{"compound": "Si-terminated CoSi₂(111) with one Co atom 0.7 Å below the surface replaced by Ir", "method": "rev-vdW-DF2", "height of Ir above the clean surface's top atoms [Å]": -0.52, "displacement of Ir from the lattice site [Å]": 0.17, "distance from Ir to the nearest Si [Å]": 2.41, "Bader charge of Ir [e]": -1.88, "largest displacement of a host atom [Å]": 0.20}